Computed values

Within r²SCAN-L, Ca2RhN2 [I4/mmm] is found to have a N(E) within ~0.2 eV of EF of 0.724 states/eV per atom.
Within TM, Ta2AuAl [Cmm2] (at the lattice parameters of Ta2AuZn) is found to have a N(E) within ~0.2 eV of EF of 0.503 states/eV per atom and a Fermi-surface average of vF of 3.999 10⁵ m/s.
Within LDA (VWN), Zn3Ge [Pm-3m] is found to have a N(E) within ~0.2 eV of EF of 0.363 states/eV per atom.
Within SCAN+rVV10, TaNbVN3 [Cm] is found to have a N(E) within ~0.2 eV of EF of 0.089 states/eV per atom.
BaPtSn2Si [I4mm] was studied in LDA+U, where its N(E) within ~0.2 eV of EF equals 0.298 states/eV per atom.
MgTaIr2 [Pmmm] was studied in HSE03+SOC, where its N(E) within ~0.2 eV of EF equals 0.394 states/eV per atom and its Fermi-surface average of vF equals 5.298 10⁵ m/s.
hcp Cd [P63/mmc] was studied in DFT (r2SCAN) (remark: doubtful), where its N(E) within ~0.2 eV of EF equals 0.214 states/eV per atom and its Fermi-surface average of vF equals 13.77 10⁵ m/s.
NbVB8 [C2/m] (6 GPa) was studied in DFT (PBEsol), where its N(E) within ~0.2 eV of EF equals 0.296 states/eV per atom.
Within r²SCAN-L, WS [P-6m2] is found to have a N(E) within ~0.2 eV of EF of 0.894 states/eV per atom and a Fermi-surface average of vF of 5.491 10⁵ m/s.
Ta3WN4 [P-6m2] was studied in DFT (PBEsol), where its N(E) within ~0.2 eV of EF equals 0.298 states/eV per atom, its G_VRH equals 223.8 GPa, its Young's modulus (Voigt–Reuss–Hill average) equals 559.3 GPa, its stiffness matrix element C11 equals 665.4 GPa, its stiffness matrix element C12 equals 189.0 GPa and its stiffness matrix element C13 equals 218.4 GPa.
HgP2 [P6_3/mmc] (8 GPa) was studied in rVV10, where its N(E) within ~0.2 eV of EF equals 0.191 states/eV per atom.
cubic tantalum carbide (biaxial ε∥ = -0.5%, (110) plane) was studied in SCAN, where its N(E) within ~0.2 eV of EF equals 0.298 states/eV per atom and its Fermi-surface average of vF equals 9.973 10⁵ m/s.
CuHgAs [P6_3mc] was studied in LAK, where its N(E) within ~0.2 eV of EF equals 0.334 states/eV per atom.
Hf4Ru [I4/m] (6 GPa) was studied in LDA (VWN), where its N(E) within ~0.2 eV of EF equals 1.059 states/eV per atom.
Within DFT (PBEsol), TiV2C2 [Immm] is found to have a N(E) within ~0.2 eV of EF of 0.394 states/eV per atom, a G_VRH of 149.4 GPa, a Young's modulus (Voigt–Reuss–Hill average) of 364.7 GPa, a Voigt-Reuss-Hill Poisson ratio ν_VRH of 0.221, a polycrystalline longitudinal sound velocity of 8.841 km s⁻¹ and a vt (polycrystal) of 5.294 km s⁻¹.
Cd5Zn [P-6m2] (at the lattice parameters of Mg5Zn) was studied in DFT-LDA, where its N(E) within ~0.2 eV of EF equals 0.344 states/eV per atom.